DFT results

compound  symmetry  theory  result
Zr<sub>2</sub>Fe<sub>12</sub>P<sub>7</sub> (zirconium iron phosphide)  P-6, #174  r²SCAN  real part of the dielectric function at 633 nm 7.8; ε″(633 nm) 25
Ni<sub>3</sub>CuGe (nickel copper germanide)  Cmcm, #63  r²SCAN  Cu-site V<sub>zz</sub> -3.25 ×10²¹ V/m²; (V<sub>xx</sub> − V<sub>yy</sub>)/V<sub>zz</sub> at the Cu site 0.11; magnitude of C<sub>Q</sub>(Cu) 17.3 MHz; highest nuclear quadrupole resonance frequency of copper 8.65 MHz; Ge-site V<sub>zz</sub> -2.28 ×10²¹ V/m²; (V<sub>xx</sub> − V<sub>yy</sub>)/V<sub>zz</sub> at the Ge site 0.33
Pd-Ga-Bi compound Pd<sub>6</sub>GaBi  P4/mmm, #123  r²SCAN  unscreened intraband plasma energy 2.12 eV; minimum unscreened plasma energy over polarizations 2.04 eV; plasmonic figure of merit −ε′/ε″ at 633 nm 0.12; solar absorptance of an opaque sample 36 %; VLT (10 nm film) 12 %; width of the photon-energy range with hyperbolic dispersion 0.00 eV
K<sub>3</sub>MnZr<sub>2</sub>Te<sub>6</sub> (potassium manganese zirconium telluride)  C2/m, #12  HSE  computed band gap 0.67 eV
Ag<sub>2</sub>ScInSe<sub>4</sub> (silver scandium indium selenide)  I-4, #82  r2SCAN+rVV10  Bader partial charge averaged over Ag sites 0.34 e; Bader partial charge averaged over Sc sites 1.76 e; Bader partial charge averaged over In sites 1.16 e; Bader partial charge averaged over Se sites -0.90 e
NiMnO2(OH)  Cmc21  r2SCAN+U  Ni-site V<sub>zz</sub> -3.09 ×10²¹ V/m²; (V<sub>xx</sub> − V<sub>yy</sub>)/V<sub>zz</sub> at the Ni site 0.06; magnitude of C<sub>Q</sub>(Ni) 12.1 MHz; highest nuclear quadrupole resonance frequency of nickel 6.05 MHz; Mn-site V<sub>zz</sub> -2.60 ×10²¹ V/m²; (V<sub>xx</sub> − V<sub>yy</sub>)/V<sub>zz</sub> at the Mn site 0.30
VMoB<sub>2</sub> (vanadium molybdenum boride)  Amm2, #38  r²SCAN  bulk elastic modulus 307 GPa
At6 Cs2 Pd1  Fm-3m, #225  HSE  computed band gap 0.00 eV
Sr2CaIn2As4  C2/m  r2SCAN+rVV10  slope of E<sub>g</sub> versus pressure -26.8 meV/GPa; computed dE_g/d ln V 1.23 eV; bulk modulus (K) 45.8 GPa
Ba1 O1 Te1 Zn1  P6<sub>3</sub>mc, #186  r2SCAN+rVV10 shifted to the HSE06 gap  absorption threshold for vertical transitions at α = 1 μm⁻¹ 3.07 eV; computed absorption onset energy minus bandgap 0.02 eV; absorption threshold for vertical transitions at α = 10 μm⁻¹ 3.31 eV; α<sub>direct</sub> at λ = 589 nm 0.00 per μm; limiting efficiency of a 0.5-micrometre-thick solar cell based on the direct absorption spectrum 3.8 %
BaLaCuTiO6  Pmma  r²SCAN  G-modulus 109 GPa; tensile modulus 272 GPa; Poisson coefficient 0.25; density ρ 6.65 g/cm³; bulk modulus (K) 183 GPa; Ranganathan–Ostoja-Starzewski anisotropy index 0.01
Sr-Au-In-Ga compound Sr<sub>3</sub>Au<sub>4</sub>In<sub>2</sub>Ga<sub>2</sub>  P-3m1, #164  r²SCAN  D(E<sub>F</sub>) 0.53 per eV per atom